Calculated properties

1. β-gallium oxide in C2/m, no. 12, defect pair of substitutional Cl on the O site and substitutional Zn on the Ga site, charge 0, on the O site with 3 Ga at 1.84 to 1.94 Å and the Ga site with 4 O at 1.84 to 1.87 Å, atom: Cl with 2 Ga at 2.34 to 2.35 Å, 1 Zn at 2.35 Å and 5 O at 2.87 to 2.90 Å, part of the defect: PBEsol ΔSCF on r2SCAN geometries (remark: such values missed their lab check, which had only other elements) Cl 2p BE shift referenced to the chlorine-on-oxygen defect with charge +1 -0.71 eV
2. cadmium telluride (CdTe), defect pair of substitutional Cl on the Te site and a Cd vacancy defect, charge -1, atom: Cl with 3 Cd at 2.74 Å, part of the defect: HSE06 ΔSCF on r2SCAN geometries (remark: such values missed their lab check, which had only other elements) Cl 2p BE shift referenced to the chlorine-on-tellurium defect with charge +1 -0.54 eV